Calculated properties

Formula & Symmetry & Functional & ΔE$_{mix}$ vs. I4/mmm Pb$_3$S$_2$Se and I4/mmm Sn$_3$S$_2$Se [meV/atom] \\
\hline
Pb$_5$SnS$_4$Se$_2$ & Cmmm, #65 & r2SCAN+rVV10 & -0.699 \\